Calculations on TlCuUTe4 [P21/m] with r²SCAN+rVV10 yield a U spin moment magnitude (with SOC) of 1.87 μB.

Calculations on the 121Sb Mössbauer effect in Mn2PtAuSb2 [R3m] with DFT-r2SCAN yield a ⟨δ⟩ relative to InSb of 0.50 mm/s.

Calculations on Tm2ReC2 [Pnma] with DFT-r2SCAN yield an elastic constant C11 of 271 GPa, an elastic constant C12 of 57.3 GPa, an elastic constant C13 of 87.2 GPa, an elastic constant C22 of 311 GPa, an elastic constant C23 of 67.8 GPa and an elastic constant C33 of 254 GPa.

Calculations on C14H15N5S2 [P-1] with r²SCAN+rVV10 yield a 3p orbital population per S atom (occupied states) of 4.1 and a S 3p-band center vs. VBM (occupied states) of -1.97 eV.

Calculations on Rb2BaPu3O12 [R-3m] with DFT-r2SCAN yield an electron effective mass m* of 9.00 m₀.

With DFT-r2SCAN, we obtain for ordered NaHg0.5Cd0.5F4 [P-1] an on-site magnetic moment m_Hg of 0.26 μB and an on-site magnetic moment m_Cd of -0.16 μB.

Calculations on Sr3Zn4Sn2 [C2/m] with DFT-r2SCAN yield a tin electric field gradient (Vzz) of 2.36 ×10²¹ V/m² and a quadrupole asymmetry parameter for tin of 0.22.

With DFT-HSE06, we obtain for Fr2AgBiF6 [Fm-3m] a calculated VBM–CBM gap of 4.4 eV.

With DFT-r2SCAN, we obtain for Pd5Ge [Cmmm] a real dielectric function ε1(633 nm) of -8.9 and an imaginary permittivity ε″ at 633 nm of 19.

Calculations on ordered Zr1.5Ti0.5CSe [P3m1] with DFT-r2SCAN yield a G of 112 GPa, a Young's modulus of 273 GPa, a Poisson's coefficient ν of 0.22, a ρ_calc of 6.64 g cm⁻³, a B of 160 GPa and a universal anisotropy index (5G_V/GR + KV/KR − 6) of 0.08.

With DFT-r2SCAN, we obtain for ZrMn2C2 [P-3m1] a zirconium electric field gradient (Vzz) of 1.10 ×10²¹ V/m², a quadrupole asymmetry parameter for zirconium of 0.00, a Zr NQCC (absolute value) of 4.69 MHz, a highest nuclear quadrupole resonance frequency of zirconium of 1.41 MHz, a manganese electric field gradient (Vzz) of -3.02 ×10²¹ V/m² and a quadrupole asymmetry parameter for manganese of 0.00.

With r²SCAN+rVV10, we obtain for Zr3Br2Cl4 [P3m1] a formation energy from the elements of -1.8 eV atom⁻¹.

With r²SCAN+rVV10, we obtain for Ca2PdGa [R3m] a Drude plasma energy ħΩ_p of 4.49 eV, a root mean square (RMS) electron velocity on the Fermi surface of 5.60 ×10⁵ m/s, a product of electrical resistivity ρ and carrier mean free path λ of 15.1 ×10⁻¹⁶ Ω m², a minimum plasma energy ħω_p of 4.23 eV, a maximum plasma energy ħω_p of 4.61 eV and a product of bulk resistivity and mean free path (ρ0λ) along the optimal axis of 14.5 ×10⁻¹⁶ Ω m².

Calculations on Fe6Ga2Al [C2/m] with DFT-r2SCAN yield a net magnetization of 1.57 T and a spin polarization at EF of -12 %.

Calculations on Ni2PdPt [P4/mmm] with DFT-r2SCAN yield a Ni–Pd nearest-neighbor distance of 2.61 Å and a Ni–Pt nearest-neighbor distance of 2.61 Å.

Calculations on Ba2CoMoO6 [Fm-3m] with r²SCAN+U yield a dE_g/dP of -25.6 meV/GPa, a calculated slope of Eg versus the natural logarithm of volume of 3.58 eV, a calculated V(∂Eg^dir/∂V) of 3.09 eV, a volume scaling exponent of the magnetic moment of -0.03 and a B of 140 GPa.

With DFT-r2SCAN, we obtain for Sc4TiRu5 [P4/mmm] an absorptive part of the interband relative permittivity at 0.5 eV of 38, an absorptive part of the interband relative permittivity at 0.75 eV of 16, an absorptive part of the interband relative permittivity at 1 eV of 5.5, an absorptive part of the interband relative permittivity at 1.25 eV of 3.3, an absorptive part of the interband relative permittivity at 1.5 eV of 6.7 and an absorptive part of the interband relative permittivity at 2 eV of 14.

With r²SCAN+U+rVV10 shifted to the HSE06 gap, we obtain for Ga2CrCl8 [C2/m] a static refractive index n(0) of 1.71, an electronic contribution to the dielectric constant of 2.93, a refractive index at 589 nm of 1.73, a birefringence in the long-wavelength limit of 0.069, a birefringence Δn at 589 nm of 0.074 and an Abbe number of 44.

Calculations on CrAsO4 [Cmcm] with r²SCAN+U yield an energy above the convex hull of 21 meV atom⁻¹ and a ρ_calc of 4.75 g cm⁻³.

Calculations on Sr2PN3 [Cmce] with r²SCAN + spin-orbit coupling yield a r2SCAN band gap with spin-orbit coupling of 2.65 eV.

With DFT-HSE06, we obtain for AlTaO4 [P21/c] a calculated Eg^dir of 4.01 eV, a calculated band gap including spin-orbit coupling of 3.97 eV and a calculated lowest direct energy gap with spin–orbit effects of 3.97 eV.

Calculations on Cu3CrTe2S2 [Cmm2] with DFT-r2SCAN yield a 5p orbital population per Te atom (occupied states) of 4.4, a barycentre of the filled part of the Te 5p band referenced to the Fermi energy of -3.00 eV, a 3p orbital population per S atom (occupied states) of 4.7 and a barycentre of the filled part of the S 3p band referenced to the Fermi energy of -4.07 eV.

With DFT-r2SCAN, we obtain for La2NF [R-3m] an absorptive part of the interband relative permittivity at 0.5 eV of 23, an absorptive part of the interband relative permittivity at 0.75 eV of 37, an absorptive part of the interband relative permittivity at 1 eV of 35, an absorptive part of the interband relative permittivity at 1.25 eV of 18, an absorptive part of the interband relative permittivity at 1.5 eV of 9.8 and an absorptive part of the interband relative permittivity at 2 eV of 4.6.

With r²SCAN+rVV10, we obtain for ordered Ba0.6Sr0.4Cl2 [R-3m] an energy above the convex hull of 22 meV atom⁻¹, an E_coh per atom of 4.55 eV atom⁻¹ and a ρ_calc of 3.41 g cm⁻³.